## monoclinic TiSn2S6 (C2/m), two-dimensional crystal, thickness of 2 layers
GLLB-SC results
electron effective mass m*: 0.91 m_0

## rhombohedral zinc silicon nitride (R-3m)
GGA-PBE results
electron effective mass m*: 0.43 m_0

## cubic B4P3N (P-43m)
GFN1-xTB (tight binding) results
remark: doubtful
electron effective mass m*: 0.93 m_0

## monoclinic Ge2SSe (P2_1/m)
optB86b-vdW results
electron effective mass m*: 0.23 m_0

## monoclinic Mo3S4Se2 (Cm), two-dimensional crystal, thickness of 2 layers
PBE+D3(BJ) results
remark: doubtful
electron effective mass m*: 0.53 m_0

## orthorhombic Ba2OI2 (Ibam)
PBE+D3 results
remark: doubtful
electron effective mass m*: 0.57 m_0

## Sr4Ca4Sn3Ge (Pm)
GGA-PBEsol results
remark: doubtful: the gap is so narrow that the bands may be inverted
electron effective mass m*: 0.21 m_0

## rhombohedral GeSb2S2Te2 (R3m)
DFT-LDA results
remark: doubtful: the gap is so narrow that the bands may be inverted
electron effective mass m*: 0.15 m_0

## CsPbBrCl2 (P4/mmm)
GGA-PBE results
electron effective mass m*: 0.22 m_0

## monoclinic ZrSn2S6 (C2/m), two-dimensional crystal, thickness of 2 layers
GLLB-SC results
electron effective mass m*: 0.99 m_0

## orthorhombic lead(II) selenide (Cmcm), two-dimensional crystal, 1L nanosheet
optB88-vdW results
electron effective mass m*: 0.13 m_0

## monoclinic Bi4Sb4Se6TeS5 (Pm)
PBE+D3 results
electron effective mass m*: 0.29 m_0

## tetragonal InGa4As4P (I-4)
GGA-PBE results
electron effective mass m*: 0.04 m_0

## α-V2O5 (Pmmn), sheet, 1 layer
PBE+D3(BJ) results
electron effective mass m*: 2.40 m_0

## monoclinic ScAlSi2O7 (C2)
GGA-PBE results
electron effective mass m*: 2.13 m_0

## cubic CaTe2 (Pa-3)
r²SCAN results
electron effective mass m*: 1.18 m_0

## cubic Zr3SnC4 (P-43m)
GGA-PBE results
electron effective mass m*: 0.29 m_0

## AlIn3GaP5 (Pm)
GGA-PBE results
electron effective mass m*: 0.09 m_0

## In2SSe2 (Cm)
PBE+D3(BJ) results
electron effective mass m*: 0.30 m_0

## 4H-cadmium(II) iodide, two-dimensional crystal, thickness of 3 layers
DFT-LDA results
electron effective mass m*: 0.39 m_0

## ScSiGeNbO8 (I-4m2)
GGA-PBEsol results
electron effective mass m*: 2.15 m_0

## rhombohedral Li2TaNbO6 (R-3)
GGA-PBE results
electron effective mass m*: 0.63 m_0

## ZnPS3 (C2/m), sheet, 1 layer
r²SCAN+D3(BJ) results
electron effective mass m*: 0.30 m_0

## tetragonal strontium tin oxide
r²SCAN results
electron effective mass m*: 0.30 m_0

## triclinic AuGaGeTeSe3 (P1)
GGA-PBE results
electron effective mass m*: 0.07 m_0

## tetragonal SnGe2N4 (I-42d)
GGA-PBE results
electron effective mass m*: 0.12 m_0

## hexagonal LaYH6O6 (P-6)
DFT-LDA results
electron effective mass m*: 0.55 m_0

## monoclinic In4Ga2TeSe5 (Cm)
PBE+D3(BJ) results
remark: doubtful: the gap is so narrow that the bands may be inverted
electron effective mass m*: 0.06 m_0

## monoclinic Cs2GaBSe6 (P2_1)
GGA-PBE results
electron effective mass m*: 0.85 m_0

## Ga2Al2GeO8 (C2/m)
WC results
electron effective mass m*: 0.33 m_0

## monoclinic SnGe5N8 (Pm)
GGA-PBEsol results
electron effective mass m*: 0.22 m_0

## rhombohedral Sr3TiMoO8 (R3m)
GGA-PBEsol results
remark: doubtful
electron effective mass m*: 4.12 m_0